Simulation summary

Ag2CuMnO4 (space group #10)
functional: GGA-PBE
formation energy: -0.82 eV/atom

ordered Au2Se0.5S0.5 (space group #215)
functional: r²SCAN+D4
formation energy: -0.01 eV/atom

CsMnCrF6 (space group #74)
functional: GGA-PBE
formation energy: -2.65 eV/atom

KCu3Te3 (space group #63)
functional: r²SCAN+rVV10
formation energy: -0.34 eV/atom

ordered Cs0.2Rb0.4K0.4Br (space group #12)
functional: r²SCAN
formation energy: -1.95 eV/atom

GdRhBe (space group #62)
functional: GGA-PBE
formation energy: -0.55 eV/atom

KMnCuAs2 (space group I-4m2)
functional: r²SCAN
formation energy: -0.45 eV/atom

LaAc3Fe4O12 (space group P42/mmc)
functional: r²SCAN+U
formation energy: -2.84 eV/atom

LaTiNbO6 (space group #5)
functional: r²SCAN
formation energy: -3.38 eV/atom

CuNiO(SO4) (space group #15)
functional: r²SCAN+U
formation energy: -1.27 eV/atom

Heusler LuNi2Sn (space group Fm-3m)
functional: r²SCAN
formation energy: -0.48 eV/atom

Li8Al4As (space group R-3m)
functional: GGA-PBE
formation energy: -0.34 eV/atom